Calculated properties

According to r2SCAN, AgIn₂Ga (Amm2) has a reflectance (λ = 450 nm) of 80 %, a reflectance (λ = 550 nm) of 81 %, a reflectance (λ = 633 nm) of 82 % and a reflectance (λ = 650 nm) of 83 %.

According to r2SCAN+U, MnCr2AsO8 (Cmmm) has a μ_0M_s of 0.21 T and a DOS spin polarization at EF of 100 %.

According to r2SCAN, LaIr₂Ga₂ (P4/nmm) has a ρλ along the worst axis of 29.3 ×10⁻¹⁶ Ω m².

At the r2SCAN level, ZrO(SO4) (C2/c) shows a nearest-neighbour bond length d(S–O) of 1.45 angstrom and a nearest-neighbour bond length d(Zr–O) of 1.92 angstrom.

At the r2SCAN level, Mo3Cr5 (Cmmm) shows an average QTAIM atomic volume of Mo of 15.5 Å³ and an average QTAIM atomic volume of Cr of 13.5 Å³.

According to r2SCAN, La₅AgSi₂ (I4/mcm) has a magnetization M of 0.00 μ_B/atom.

At the r2SCAN+U level, KLiMnO2 (C2/m) shows a K 3p electron count per atom (filled states) of 5.9, a mean energy of the filled potassium 3p states measured from the valence band edge of -13.71 eV, a Mn 3d electron count per atom (filled states) of 5.2, a mean energy of the filled manganese 3d states measured from the valence band edge of -2.34 eV, an O 2p electron count per atom (filled states) of 5.3 and a mean energy of the filled oxygen 2p states measured from the valence band edge of -2.61 eV.

At the r2SCAN level, Fr₄NaHg₃F₁₂ (Im3̄m) shows a mercury site moment of 0.11 μB.

According to r2SCAN, Hf₃Zr₃MnTe₂ (P6̄2m) has a μ_0M_s of 0.13 T and a DOS spin polarization at EF of 4 %.

According to r2SCAN, Sc₂HfSi₂ (P4/mbm) has a bulk modulus B of 107 GPa.

According to r2SCAN, Ti₃Ni₇As₄ (C2/m) has an average QTAIM charge of Ti of 1.48 e, an average QTAIM charge of Ni of -0.19 e and an average QTAIM charge of As of -0.78 e.

At the r2SCAN+rVV10 shifted to the HSE06 gap level, Sb₂TeS₂ (R3̄m) shows a computed energy difference ΔE (absorption onset minus band gap) of 0.10 eV, a direct absorption edge (α = 10 μm⁻¹) of 1.58 eV, a direct-transition absorption coefficient α(589 nm) of 61 per μm and an ideal solar cell efficiency for a 0.5 μm thick absorber with direct absorption only of 29.5 %.